When P on Al's site in α-Al2O3 [R-3c] (charge +2, no free-carrier scattering, 1e20 defects/cm³, averaged over directions) is calculated with HSE06 (partly with r2SCAN force constants) + T-matrix and Boltzmann transport (remark: the same calculation in r2SCAN missed its lab check on dopants that give free carriers; the defect's scattering is probably a little low), the lattice contribution to the thermal conductivity at 200 K is 60.6 W m⁻¹ K⁻¹, the lattice contribution to the thermal conductivity at 400 K is 23.6 W m⁻¹ K⁻¹ and the lattice contribution to the thermal conductivity at 600 K is 15.4 W m⁻¹ K⁻¹. We ran HSE06 (partly with r2SCAN force constants) + T-matrix and Boltzmann transport on Ge on the Al site in B3 AlP (charge +1, no free-carrier scattering, 1e20 defects/cm³) (remark: the same calculation in r2SCAN missed its lab check on dopants that give free carriers; the defect's scattering is probably a little low) and found that its lattice contribution to the thermal conductivity at 200 K is 94.9 W m⁻¹ K⁻¹, its lattice contribution to the thermal conductivity at 400 K is 49.9 W m⁻¹ K⁻¹ and its lattice contribution to the thermal conductivity at 600 K is 34.0 W m⁻¹ K⁻¹. We ran PBEsol (partly with r2SCAN force constants) + T-matrix and Boltzmann transport on B on the N site in wurtzite AlN [P6_3mc] (charge -2, no free-carrier scattering, 1e20 defects/cm³, averaged over directions) (remark: the same calculation in r2SCAN missed its lab check on dopants that give free carriers; the defect's scattering is probably a little low; the change in the bonds probably reaches beyond the atoms calculated) and found that its lattice contribution to the thermal conductivity at 200 K is 239 W m⁻¹ K⁻¹, its lattice contribution to the thermal conductivity at 400 K is 125 W m⁻¹ K⁻¹ and its lattice contribution to the thermal conductivity at 600 K is 86.1 W m⁻¹ K⁻¹. When Se on C's site in 3C-SiC [F-43m] (charge +1, 1 unpaired electron, no free-carrier scattering, 1e20 defects/cm³) is calculated with r2SCAN + T-matrix and Boltzmann transport (remark: this method missed its lab check on dopants that give free carriers; the defect's scattering is probably a little low; leaves out scattering by the defect's spin or reorientation; may not be converged in the phonon mesh; sensitive to a small gap between the defect's levels), the lattice contribution to the thermal conductivity at 200 K is 306 W m⁻¹ K⁻¹, the lattice contribution to the thermal conductivity at 400 K is 173 W m⁻¹ K⁻¹ and the lattice contribution to the thermal conductivity at 600 K is 124 W m⁻¹ K⁻¹. We ran r2SCAN + T-matrix and Boltzmann transport on a F interstitial defect in diamond (C) (neutral, 1 unpaired electron, 1e20 defects/cm³) (remark: this method missed its lab check; leaves out scattering by the defect's spin or reorientation; rough, as an atom is too loosely held to be harmonic) and found that its lattice contribution to the thermal conductivity at 200 K is 1130 W m⁻¹ K⁻¹, its lattice contribution to the thermal conductivity at 400 K is 685 W m⁻¹ K⁻¹ and its lattice contribution to the thermal conductivity at 600 K is 535 W m⁻¹ K⁻¹. When As on the In site in wurtzite InN [P6_3mc] (charge +2, no free-carrier scattering, 1e20 defects/cm³, averaged over directions) is calculated with HSE06 (partly with r2SCAN force constants) + T-matrix and Boltzmann transport (remark: the same calculation in r2SCAN missed its lab check on dopants that give free carriers; the defect's scattering is probably a little low), the lattice contribution to the thermal conductivity at 200 K is 104 W m⁻¹ K⁻¹, the lattice contribution to the thermal conductivity at 400 K is 52.8 W m⁻¹ K⁻¹ and the lattice contribution to the thermal conductivity at 600 K is 36.2 W m⁻¹ K⁻¹. We ran HSE06 (partly with r2SCAN force constants) + T-matrix and Boltzmann transport on a Fe interstitial defect in rutile SnO2 [P4_2/mnm] (charge +3, 5 unpaired electrons, no free-carrier scattering, 1e20 defects/cm³, averaged over directions) (remark: the same calculation in r2SCAN missed its lab check on dopants that give free carriers; the defect's scattering is probably a little low; leaves out scattering by the defect's spin or reorientation) and found that its lattice contribution to the thermal conductivity at 200 K is 37.1 W m⁻¹ K⁻¹, its lattice contribution to the thermal conductivity at 400 K is 21.2 W m⁻¹ K⁻¹ and its lattice contribution to the thermal conductivity at 600 K is 15.1 W m⁻¹ K⁻¹. When monoclinic HfO2 [P21/c] (averaged over directions) is calculated with PBEsol (partly with r2SCAN force constants) + Boltzmann transport (3- and 4-phonon and isotope scattering) (remark: not checked against measurements; the host's anharmonic force constants fit less well than usual), the lattice contribution to the thermal conductivity at 200 K is 22.1 W m⁻¹ K⁻¹, the lattice contribution to the thermal conductivity at room temperature is 13.1 W m⁻¹ K⁻¹, the lattice contribution to the thermal conductivity at 400 K is 9.51 W m⁻¹ K⁻¹ and the lattice contribution to the thermal conductivity at 600 K is 6.29 W m⁻¹ K⁻¹. As measured, it has a thermal conductivity of 1.67 W/(m K) (monoclinic, 311 K).